{"compound": "C", "space_group": "Fd-3m", "system": "Al on C's site next to a vacancy of C, charge -2, spin 1/2, about C2h symmetry, nucleus: C with 4 C at 1.52 to 1.56 Å, 1.52 Å from the atom with the most spin, mean of 4 alike", "method": "PBEsol on HSE06 geometries", "remark": "not a gapped ground state in this method", "A_iso(¹³C) [MHz]": -3.33, "¹³C anisotropic hyperfine parameter b (A∥ = a + 2b) [MHz]": 1.32, "site spin magnetisation (Voronoi-cell integration) [electrons]": 0.007}